Computed values

Ti5O2 (space group C2/c) by r2SCAN meta-GGA → ρ(300 K) for 8 nm × 8 nm wire (r2SCAN, SOC-corrected where applicable) 111.0 uOhm cm, Drude momentum relaxation time of electrons at 300 K in r2SCAN, with any spin-orbit coupling correction included 16.6 fs, phonon-limited resistivity at 77 K from the Ziman formula (r2SCAN, including any spin-orbit correction) 8.64 uOhm cm, Drude plasma frequency from r2SCAN, SOC-corrected where applicable 1.82 eV, r2SCAN phonon-limited temperature coefficient of resistivity α at 300 K with any correction for spin-orbit coupling 0.403 % per K, electrical resistivity anisotropy ratio (max/min) 1.69
Ti2ZrO (space group Cmmm) by r2SCAN meta-GGA → ρ(300 K) for 8 nm × 8 nm wire (r2SCAN, SOC-corrected where applicable) 31.8 uOhm cm, Drude momentum relaxation time of electrons at 300 K in r2SCAN, with any spin-orbit coupling correction included 13.2 fs, phonon-limited resistivity at 77 K from the Ziman formula (r2SCAN, including any spin-orbit correction) 2.59 uOhm cm, Drude plasma frequency from r2SCAN, SOC-corrected where applicable 3.64 eV, temperature coefficient of resistivity (TCR) due to electron-phonon scattering at 300 K 0.403 % per K, r2SCAN electrical resistivity anisotropy ratio (max/min, including any SOC correction) 1.85
CdNa (space group Fd-3m) by r2SCAN meta-GGA → ρ(300 K) for 8 nm × 8 nm wire (r2SCAN, SOC-corrected where applicable) 30.5 uOhm cm, Drude momentum relaxation time of electrons at 300 K in r2SCAN, with any spin-orbit coupling correction included 9.0 fs, phonon-limited electrical resistivity at 77 K from the Ziman formula 3.37 uOhm cm, Drude plasma frequency from r2SCAN, SOC-corrected where applicable 6.05 eV, r2SCAN phonon-limited temperature coefficient of resistivity α at 300 K with any correction for spin-orbit coupling 0.340 % per K, r2SCAN electrical resistivity anisotropy ratio (max/min, including any SOC correction) 1.00
Nb2VB6 (space group P6/mmm) by r2SCAN meta-GGA → ρ(300 K) for 8 nm × 8 nm wire (r2SCAN, SOC-corrected where applicable) 18.6 uOhm cm, Drude momentum relaxation time of electrons at 300 K in r2SCAN, with any spin-orbit coupling correction included 9.4 fs, phonon-limited resistivity at 77 K from the Ziman formula (r2SCAN, including any spin-orbit correction) 0.84 uOhm cm, Drude plasma frequency from r2SCAN, SOC-corrected where applicable 6.69 eV, r2SCAN phonon-limited temperature coefficient of resistivity α at 300 K with any correction for spin-orbit coupling 0.454 % per K, r2SCAN electrical resistivity anisotropy ratio (max/min, including any SOC correction) 1.36
CuNi2B (space group C2/m) by r2SCAN meta-GGA → ρ(300 K) for 8 nm × 8 nm wire (r2SCAN, SOC-corrected where applicable) 16.0 uOhm cm, Drude momentum relaxation time of electrons at 300 K in r2SCAN, with any spin-orbit coupling correction included 23.7 fs, phonon-limited resistivity at 77 K from the Ziman formula (r2SCAN, including any spin-orbit correction) 1.09 uOhm cm, Drude plasma frequency from r2SCAN, SOC-corrected where applicable 4.74 eV, r2SCAN phonon-limited temperature coefficient of resistivity α at 300 K with any correction for spin-orbit coupling 0.406 % per K, r2SCAN electrical resistivity anisotropy ratio (max/min, including any SOC correction) 2.00
Y4As3 (space group R-3m) by r2SCAN meta-GGA → ρ(300 K) for 8 nm × 8 nm wire (r2SCAN, SOC-corrected where applicable) 70.3 uOhm cm, Drude momentum relaxation time of electrons at 300 K in r2SCAN, with any spin-orbit coupling correction included 19.5 fs, phonon-limited resistivity at 77 K from the Ziman formula (r2SCAN, including any spin-orbit correction) 8.84 uOhm cm, intraband plasma energy at the r2SCAN level 2.25 eV, r2SCAN phonon-limited temperature coefficient of resistivity α at 300 K with any correction for spin-orbit coupling 0.354 % per K, r2SCAN electrical resistivity anisotropy ratio (max/min, including any SOC correction) 5.92
Ga2V5C3 (space group R-3m) by r2SCAN meta-GGA → ρ(300 K) for 8 nm × 8 nm wire (r2SCAN, SOC-corrected where applicable) 25.5 uOhm cm, electron mean free time in the Drude model at 300 K 17.2 fs, phonon-limited resistivity at 77 K from the Ziman formula (r2SCAN, including any spin-orbit correction) 1.48 uOhm cm, intraband plasma energy at the r2SCAN level 3.54 eV, r2SCAN phonon-limited temperature coefficient of resistivity α at 300 K with any correction for spin-orbit coupling 0.480 % per K, r2SCAN electrical resistivity anisotropy ratio (max/min, including any SOC correction) 6.33
Rh6NbZr (space group P63/mmc) by r2SCAN meta-GGA → ρ(300 K) for 8 nm × 8 nm wire (r2SCAN, SOC-corrected where applicable) 25.3 uOhm cm, Drude momentum relaxation time of electrons at 300 K in r2SCAN, with any spin-orbit coupling correction included 13.5 fs, phonon-limited electrical resistivity at 77 K from the Ziman formula 2.02 uOhm cm, Drude plasma frequency from r2SCAN, SOC-corrected where applicable 4.91 eV, r2SCAN phonon-limited temperature coefficient of resistivity α at 300 K with any correction for spin-orbit coupling 0.368 % per K, r2SCAN electrical resistivity anisotropy ratio (max/min, including any SOC correction) 1.06
Al2Ti5C3 MAX phase by r2SCAN meta-GGA → ρ(300 K) for 8 nm × 8 nm wire (r2SCAN, SOC-corrected where applicable) 20.0 uOhm cm, Drude momentum relaxation time of electrons at 300 K in r2SCAN, with any spin-orbit coupling correction included 26.3 fs, phonon-limited resistivity at 77 K from the Ziman formula (r2SCAN, including any spin-orbit correction) 0.94 uOhm cm, Drude plasma frequency from r2SCAN, SOC-corrected where applicable 3.45 eV, r2SCAN phonon-limited temperature coefficient of resistivity α at 300 K with any correction for spin-orbit coupling 0.452 % per K, r2SCAN electrical resistivity anisotropy ratio (max/min, including any SOC correction) 7.09
In3Nb13 (space group Fm-3), spin-orbit: if heavy by r2SCAN meta-GGA → ρ(300 K) for 8 nm × 8 nm wire (r2SCAN, SOC-corrected where applicable) 156.0 uOhm cm
Ga3ZnTi4 (space group Fmmm) by r2SCAN meta-GGA → ρ(300 K) for 8 nm × 8 nm wire (r2SCAN, SOC-corrected where applicable) 27.4 uOhm cm, Drude momentum relaxation time of electrons at 300 K in r2SCAN, with any spin-orbit coupling correction included 12.6 fs, phonon-limited electrical resistivity at 77 K from the Ziman formula 2.96 uOhm cm, Drude plasma frequency from r2SCAN, SOC-corrected where applicable 4.06 eV, r2SCAN phonon-limited temperature coefficient of resistivity α at 300 K with any correction for spin-orbit coupling 0.379 % per K, r2SCAN electrical resistivity anisotropy ratio (max/min, including any SOC correction) 2.26
AlY5S4 (space group I4/m) by r2SCAN meta-GGA → ρ(300 K) for 8 nm × 8 nm wire (r2SCAN, SOC-corrected where applicable) 38.8 uOhm cm, Drude momentum relaxation time of electrons at 300 K in r2SCAN, with any spin-orbit coupling correction included 12.9 fs, phonon-limited resistivity at 77 K from the Ziman formula (r2SCAN, including any spin-orbit correction) 3.76 uOhm cm, Drude plasma frequency from r2SCAN, SOC-corrected where applicable 3.72 eV, r2SCAN phonon-limited temperature coefficient of resistivity α at 300 K with any correction for spin-orbit coupling 0.374 % per K, r2SCAN electrical resistivity anisotropy ratio (max/min, including any SOC correction) 1.38
ZrY2N3 (space group P-3m1) by r2SCAN meta-GGA → ρ(300 K) for 8 nm × 8 nm wire (r2SCAN, SOC-corrected where applicable) 36.0 uOhm cm, Drude momentum relaxation time of electrons at 300 K in r2SCAN, with any spin-orbit coupling correction included 10.6 fs, phonon-limited resistivity at 77 K from the Ziman formula (r2SCAN, including any spin-orbit correction) 1.32 uOhm cm, Drude plasma frequency from r2SCAN, SOC-corrected where applicable 4.68 eV, r2SCAN phonon-limited temperature coefficient of resistivity α at 300 K with any correction for spin-orbit coupling 0.464 % per K, r2SCAN electrical resistivity anisotropy ratio (max/min, including any SOC correction) 1.86
VTi3C3N (space group R3m), spin-orbit: if heavy by r2SCAN meta-GGA → ρ(300 K) for 8 nm × 8 nm wire (r2SCAN, SOC-corrected where applicable) 49.6 uOhm cm
Zn7Mo (space group Fm-3m) by r2SCAN meta-GGA → ρ(300 K) for 8 nm × 8 nm wire (r2SCAN, SOC-corrected where applicable) 41.4 uOhm cm, Drude momentum relaxation time of electrons at 300 K in r2SCAN, with any spin-orbit coupling correction included 14.5 fs, phonon-limited electrical resistivity at 77 K from the Ziman formula 2.81 uOhm cm, Drude plasma frequency from r2SCAN, SOC-corrected where applicable 4.42 eV, r2SCAN phonon-limited temperature coefficient of resistivity α at 300 K with any correction for spin-orbit coupling 0.359 % per K, r2SCAN electrical resistivity anisotropy ratio (max/min, including any SOC correction) 1.00
GaCaGe (space group P3m1) by r2SCAN meta-GGA → ρ(300 K) for 8 nm × 8 nm wire (r2SCAN, SOC-corrected where applicable) 102.4 uOhm cm, Drude momentum relaxation time of electrons at 300 K in r2SCAN, with any spin-orbit coupling correction included 3.5 fs, phonon-limited resistivity at 77 K from the Ziman formula (r2SCAN, including any spin-orbit correction) 17.98 uOhm cm, Drude plasma frequency from r2SCAN, SOC-corrected where applicable 4.14 eV, r2SCAN phonon-limited temperature coefficient of resistivity α at 300 K with any correction for spin-orbit coupling 0.343 % per K, electrical resistivity anisotropy ratio (max/min) 1.19